Simulation summary

With rev-vdW-DF2, we obtain for the sublimation In2(C4H11OSi)2(CH2SiMe3)4(s) → In2(C4H11OSi)2(CH2SiMe3)4(g) (C4H11OSi has SMILES C[Si](C)(C)C[O-], CH2SiMe3 has SMILES C[Si](C)(C)[CH2-]) (molecular solid, space group: P$\bar{1}$, formula units per primitive cell: 2, packing: hypothetical, from the Ga analog) (remark: this method missed its lab check on differences between like compounds; this functional's sublimation energies depend on the pseudopotentials) a sublimation energy at 0 K without ZPE of 170.9 kJ/mol, a ΔH$_{sub}$(298 K) of 167.3 kJ/mol, a static sublimation energy without molecular relaxation of 183.8 kJ/mol and a negative of the monomer deformation energy in the crystal (−E$_{def}$) of -12.9 kJ/mol.

With PBE0-D4//rev-vdW-DF2, we obtain for the sublimation In2(hmds)4Cl2(s) → In2(hmds)4Cl2(g) (molecular crystal, SG P$\bar{1}$, 2 f.u./primitive cell) (remark: the same calculation in rev-vdW-DF2 missed its lab check on differences between like compounds) a sublimation energy at 0 K without ZPE of 156.3 kJ/mol, a ΔH$_{subl}$ at 298 K (est., static energy less 2RT) of 151.3 kJ/mol and a D4 dispersion contribution to the static sublimation energy of 198.8 kJ/mol.

Calculations on solid C18H54AsN3Si6 (SMILES C[Si](C)(C)N([As](N([Si](C)(C)C)[Si](C)(C)C)N([Si](C)(C)C)[Si](C)(C)C)[Si](C)(C)C) (type: molecular crystal, space group: P21/c, Z (primitive): 4, model: ordered (actual crystal disordered)) with rev-vdW-DF2 (remark: this method missed its lab check on differences between like compounds; this functional's sublimation energies depend on the pseudopotentials) yield a sublimation energy at 0 K without ZPE of 137.0 kJ/mol, a ΔH$_{subl}$ at 298 K (est., static energy less 2RT) of 132.1 kJ/mol, a static sublimation energy without molecular relaxation of 142.2 kJ/mol and a negative of the monomer deformation energy in the crystal (−E$_{def}$) of -5.2 kJ/mol.

With r2SCAN+rVV10//rev-vdW-DF2, we obtain for the sublimation 1/2 Hf2(C7H17N2O)2(OEt)6(s) → HfC13H32N2O4(g) (C7H17N2O has SMILES CN(C)CC([O-])CN(C)C) (molecular crystal, space group P-1, 2 formula units per primitive cell, hypothetical packing copied from the Ti analogue, an ordered model of a disordered crystal) (remark: the same calculation in rev-vdW-DF2 missed its lab check on differences between like compounds) a sublimation energy at 0 K without ZPE of 190.4 kJ/mol and a ΔH$_{subl}$ at 298 K (est., static energy less 2RT) of 185.5 kJ/mol.